Calculations on an N atom (bonded to H and 2 C, and to Co of the surface) of intact adsorbed HNMe2 on pristine Co(0001) (adsorbed at an areal density of 1.19/nm²) with r2SCAN ΔSCF on r2SCAN+rVV10 geometries (remark: not checked against measurements) yield a core-level N 1s binding-energy shift (relative to N bonded to H and 2 C in gaseous HNMe2, after adding the adsorbate-free surface's work function) of -0.02 eV, an initial-state part of the N 1s shift (relative to N bonded to H and 2 C in gaseous HNMe2, after adding the adsorbate-free surface's work function) of 2.83 eV and a final-state (screening) part of the N 1s shift (relative to N bonded to H and 2 C in gaseous HNMe2, after adding the adsorbate-free surface's work function) of -2.85 eV.

Calculations on CdTe:Sb (F-43m, N_Sb = 9.0×10²⁰ cm⁻³, 6.25% of Te sites) (non-SOC calculation, ordered array of charge-neutral dopants, undoped r2SCAN+rVV10 cell parameters) with LAK on r2SCAN geometries (remark: the same calculation in HSE06 missed its lab check) yield a rise of the absorption edge (undoped host with as many holes in rigid bands) of 0.373 eV, an optical effective mass (undoped host with as many holes in rigid bands) of 0.643 m_e and a unscreened plasma energy (undoped host with as many holes in rigid bands) of 1.39 eV.

With HISS, we obtain for the V_Zn–Cu_Zn pair in zincite (ZnO) (total magnetic moment 3 μB for q = 0 and 2 μB for q = -1) (remark: from an extrapolated curve; such barriers missed their lab check, and real ones can be far lower) a classical capture barrier from the configuration-coordinate curves (electron capture at charge 0) of 0.25 eV and a classical capture barrier from the configuration-coordinate curves (hole capture at charge -1) of 0.04 eV.

With RPBE at r2SCAN's lattice, we obtain for the F_i–V_Si pair in 4H-SiC in P63mc, hexagonal (4H polytype, charge -2, Cs symmetry, local vibrational mode: the only one, mainly a stretch of C-F) (remark: may lie within the host's longitudinal optical band) a harmonic wavenumber of 935 cm-1.

With PBEsol on r2SCAN geometries, we obtain for Ga dissolved in ScAl in Pm-3m, cubic (chemical-potential range limited by precipitation of the pure elements or by vacancies forming spontaneously, without other compounds as competing phases) (remark: the same calculation in r2SCAN missed its lab check; this route is in doubt) an equilibrium activation energy of diffusion by Sc vacancies, from its most stable site (Sc-rich) of 4.56 eV, an equilibrium activation energy of diffusion by Al vacancies, from its most stable site (Sc-rich) of 3.09 eV, an equilibrium activation energy of diffusion by Sc vacancies, from its most stable site (Al-rich) of 1.76 eV and an equilibrium activation energy of diffusion by Al vacancies, from its most stable site (Al-rich) of 4.03 eV.

With HSE06 band edges on the r2SCAN+rVV10 line-up, we obtain for a short-circuited Ru(0001)/Hf0.5Zr0.5O2(111)/Ru(0001) capacitor with a polar Pca2_1 film (6 cation planes thick, ordered alloy, hcp Ru strained to fit the film, abrupt single-domain model, polarization counted from cubic fluorite, with Sc in place of all the outermost cations and 1/2 O removed for each outermost cation at its top interface, polarized away from the top interface) (remark: this method missed its lab check) an electron barrier (interface that the polarization points away from) of 2.60 eV, an electron barrier (interface that the polarization points toward) of 2.41 eV, a hole barrier (interface that the polarization points away from) of 3.11 eV and a hole barrier (interface that the polarization points toward) of 3.30 eV.

Calculations on the Zr_Hf–N_O pair in baddeleyite-type HfO2 (charge 0, spin 1/2, on the O site with 3 Hf at a mean 2.08 Å, about C1 symmetry, nucleus: Hf with 6 O at 2.06 to 2.26 Å and 1 N at 2.11 Å, 2.11 Å from the atom with the most spin) with DD-PBE0 on HSE06 geometries (remark: this charge is never the stable one; the isotropic part lacks core polarization) yield an isotropic ¹⁷⁷Hf hyperfine coupling a of -22.0 MHz and an axial ¹⁷⁷Hf hyperfine coupling b (A∥ = a + 2b) of 1.64 MHz.

Calculations on a substrate-free layer, 3.05 nm thick, parallel to the (112) plane of Al3Hf in I4/mmm, tetragonal (D0₂₂ (tI8) phase, 13-atomic-layer film, temperature 300 K, current flowing along [1-10]) with PBEsol on rescaled r2SCAN geometries (remark: not checked against measurements) yield a ballistic conductance per width of 11.8 G₀/nm, a ballistic conductance per cross-sectional area of 0.299 ×10¹⁵ S/m², a ratio to the bulk's ballistic conductance per area of 0.647 and a ratio to the bulk's conductivity (at the same constant relaxation time) of 0.400.

Calculations on substitutional Cl on the O site in amorphous In-Ga-O (In:Ga = 1:2) (at an O site originally bonded to Ga at 1.79 Å, Ga at 1.83 Å) with HSE06 (remark: a learned potential made the glass; not checked against measurements; one site in one model) yield a Fermi level, counted upwards from the conduction band minimum, at which the ion takes two electrons and parts into a neutral O vacancy and a distant ion (charge +1) of -0.19 eV.

Calculations on the reaction RuOF4* → RuF4* + O* on Ru(0001) precovered with 23.6 B per nm² (1.02 nm² cell) with optB88-vdW//rev-vdW-DF2 (remark: the same calculation in rev-vdW-DF2 missed its lab check on clean surfaces' barriers; the layer has a lower arrangement that the search missed; the surface itself rearranges; the layer rearranges into a higher form than its reference, and a lower one may exist; the search may have missed a lower arrangement of the layer; further bonds break past the saddle) yield an energy of the transition state relative to the gas-phase reactant of -4.67 eV.

Calculations on SiH2Cl2 adsorbed on GaN(0001), with three F for every four top Ga atoms (coverage 0.95 per nm², intact) with RPBE-D3//r2SCAN+rVV10 (remark: not checked against measurements; the slab has an unscreened polarization field; at best metastable, as a reacted form is lower in r2SCAN+rVV10; a bond of the surface opens) yield an adsorption energy (negative if bound) of -1.09 eV.

Calculations on Li_i in α-quartz SiO2 in P3221, trigonal (defect charge +1, C2 point symmetry) with HSE06 at r2SCAN's lattice yield a mean distance from Li to 4 O neighbours (for the defect's Li) of 1.950 Å.

With r2SCAN with semicore states, we obtain for an O atom (bonded to 2 In and 2 Zn at 1.98 to 2.35 Å) in amorphous InGaZnO_x (In/Ga/Zn molar ratio 5/1/6) (melt-quench model no. 7, without defects) (remark: such values missed their lab check; a learned potential made the glass) a quadrupole coupling C_Q of ¹⁷O of 2.23 MHz.

With HSE06, we obtain for the N_Si–Au_Si pair in diamond cubic Si in Fd-3m, cubic (global-minimum configuration found for each charge state) a lowest principal value of the elastic dipole (positive if it expands the crystal) (charge +1, Fermi level at the valence band top) of -21.7 eV, a middle principal value of the elastic dipole (positive if it expands the crystal) (charge +1, Fermi level at the valence band top) of -13.6 eV and a highest principal value of the elastic dipole (positive if it expands the crystal) (charge +1, Fermi level at the valence band top) of 1.4 eV.

Calculations on an O atom (bonded to 4 In; 3.31 Å from the defect) at interstitial H (charge +1; as a hydroxyl; nearest metals In at 2.6 Å, In at 2.7 Å, In at 2.8 Å, In at 2.9 Å and In at 3.0 Å) in amorphous oxide of In and Zn in the atomic ratio 5:1 with HSE06 on r2SCAN geometries (remark: such values missed their lab check; a learned potential made the glass; the sign means little, as η is near 1) yield a quadrupole coupling C_Q of ¹⁷O of 2.35 MHz.

With r2SCAN+rVV10, we obtain for a metal-ferroelectric-metal stack of (001)-oriented P4mm BaTiO3 and Pt(001) electrodes at zero bias (17 cation planes thick, ending in TiO2, fcc Pt strained to fit the film, abrupt single-domain model, with Al in place of all the outermost cations at its top interface, polarized toward the top interface, at the interface that the polarization points away from) (remark: not checked against measurements) an areal density of contacts from the film's O to the electrode's Pt of 12.7 per nm², a shortest length of contacts from the film's O to the electrode's Pt of 2.11 Å, a mean length of contacts from the film's O to the electrode's Pt of 2.11 Å, an areal density of contacts from the film's Ti to the electrode's Pt of 25.4 per nm², a shortest length of contacts from the film's Ti to the electrode's Pt of 2.92 Å and a mean length of contacts from the film's Ti to the electrode's Pt of 2.92 Å.

With r2SCAN on HSE06 geometries, we obtain for Ga on Zr's site next to Nb on Zr's site in monoclinic ZrO2 in P21/c (charge -1, spin 1/2, about C1 symmetry, nucleus: Ga with 5 O at 1.93 to 2.09 Å, part of the defect, 3.15 Å from the atom with the most spin) (remark: the isotropic part lacks core polarization; in a test radical the isotropic part was over 25% off the all-electron value) an isotropic ⁶⁹Ga hyperfine coupling a of 147 MHz and an axial ⁶⁹Ga hyperfine coupling b (A∥ = a + 2b) of 0.88 MHz.

Calculations on Ag_Ti in tetragonal SrTiO3 in I4/mcm, tetragonal (charge 0, spin 1/2, about C1 symmetry, nucleus: O with 1 Ti at 1.87 Å, 1 Ag at 2.10 Å and 3 Sr at 2.57 to 2.78 Å, 2.1 Å from the atom with the most spin) with PBEsol on HSE06 geometries (remark: this charge is never the stable one; some of the distortion may be the host's own) yield an isotropic ¹⁷O hyperfine coupling a of -67.4 MHz, an axial ¹⁷O hyperfine coupling b (A∥ = a + 2b) of -31.0 MHz, a quadrupole coupling eQVzz/h of ¹⁷O of -4.45 MHz and a net spin on the atom (in its Voronoi cell) of 0.197 electrons.

With B3LYP-D4/C-PCM with no outer waters, we obtain for [Cd(C4H5O6)(H2O)6]⁺ dissolved in water (capped trigonal prismatic, singlet, ligand bound by 1 carboxyl O, protonated at alcohol O ×2 and carboxyl O; ligand, in any protonation state: L-tartrate) a bond length from Cd to the ligand's carboxyl O of 2.293 Å, a shortest bond length from Cd to water of 2.381 Å and a longest bond length from Cd to water of 2.476 Å.

Calculations on Hf on Al's site next to interstitial O in alpha-Al2O3 in R-3c (in its lowest form at each charge) with HSE06 (remark: not checked against measurements) yield a relaxation volume (charge +1, Fermi level at the valence band top) of 19.3 Å³, a relaxation volume (charge +1, Fermi level at the conduction band bottom) of 27.5 Å³, a slope of the formation energy with tensile biaxial strain in the (001) plane (charge +1, Fermi level at the valence band top) of -450 meV/%, a slope of the formation energy with tensile strain under uniaxial stress along [100] (charge +1, Fermi level at the valence band top, minimum over orientations) of -293 meV/% and a slope of the formation energy with tensile strain under uniaxial stress along [100] (charge +1, Fermi level at the valence band top, maximum over orientations) of -41 meV/%.

With HSE06 on r2SCAN geometries, we obtain for an O atom (bonded to 3 In and 1 Zn; 3.78 Å from the defect) at interstitial H (charge -1; as H on metal; nearest metals Zn at 1.6 Å, Zn at 1.7 Å, Zn at 2.7 Å, In at 2.9 Å and Zn at 3.2 Å) in amorphous oxide of In and Zn in the atomic ratio 1:3 (remark: such values missed their lab check; a learned potential made the glass; usually not the lowest form at this charge; includes a lasting rearrangement of the glass) a quadrupole coupling C_Q of ¹⁷O of 2.36 MHz.

Calculations on Al on Ga's site next to Ti on Ga's site in beta-Ga2O3 in C2/m (charge 0, spin 1/2, on the Ga site with 6 O at a mean 2.00 Å and the Ga site with 6 O at a mean 2.00 Å, about C1 symmetry, nucleus: Ga with 6 O at 1.93 to 2.08 Å, 3.08 Å from the atom with the most spin) with DD-PBE0 on HSE06 geometries yield a quadrupole coupling eQVzz/h of ⁶⁹Ga of 7.67 MHz and a net spin on the atom (in its Voronoi cell) of 0.006 electrons.

Calculations on an O atom (bonded to 3 Ga; 3.86 Å from the defect) at an O vacancy (charge 0; the missing O was bonded to 3 Ga; nearest metals Ga at 1.4 Å, Ga at 1.6 Å, Ga at 2.0 Å, Ga at 2.8 Å and Zn at 3.1 Å) in amorphous oxide of Ga and Zn in the atomic ratio 5:1 with LAK on r2SCAN geometries (remark: such values missed their lab check; a learned potential made the glass) yield a quadrupole coupling C_Q of ¹⁷O of 5.03 MHz.

Calculations on Rh_Al in Ta2AlC in P63/mmc, hexagonal with optB86b-vdW on r2SCAN geometries (remark: not checked against measurements) yield a solution energy (against bulk Rh and bulk Al) of 0.36 eV.